Simulation summary

Within r2SCAN+rVV10, the ordered Ga₀.₅Al₀.₅P (100) surface (P4̄m2) is found to have a semilocal electron affinity of 3.91 eV and a semilocal ionisation energy of 5.74 eV. the Tb₃NS₃ (100) surface (Pnma) was studied in r2SCAN+rVV10 (remark: 4f levels left out), where its semilocal electron affinity equals 3.64 eV and its semilocal ionisation energy equals 5.26 eV. Within r2SCAN+rVV10, the (11-20) surface of rhombohedral LaGaO3 (R-3c) (remark: about 1.1 eV less on a face of like energy) is found to have a semilocal electron affinity of 2.24 eV and a semilocal ionisation energy of 6.77 eV. Within r2SCAN+rVV10, the Te₃SeO₈ (001) surface (P1̄) is found to have a semilocal electron affinity of 3.09 eV and a semilocal ionisation energy of 6.29 eV. Within r2SCAN+rVV10, the K₄CdO₃ (010) surface (Cc) is found to have a semilocal electron affinity of 1.30 eV and a semilocal ionisation energy of 2.84 eV. the Ge(SeO₃)₂ (011) surface (P2₁/c) was studied in r2SCAN+rVV10, where its semilocal electron affinity equals 2.96 eV and its semilocal ionisation energy equals 7.79 eV. Experiment gives CdTe (cubic, F-43m) an electron affinity of 4.28 eV. Experiment gives CdTe (phase not stated) an ionisation energy of 5.78 eV (photothreshold). Within r2SCAN+rVV10, the (10-12) surface of cinnabar CdTe (P3121) is found to have a semilocal electron affinity of 4.69 eV and a semilocal ionisation energy of 5.46 eV. Within r2SCAN+rVV10, the (01-12) surface of ScAlCO (R-3m) (remark: about 1.2 eV less on a face of like energy) is found to have a semilocal electron affinity of 2.76 eV and a semilocal ionisation energy of 3.37 eV.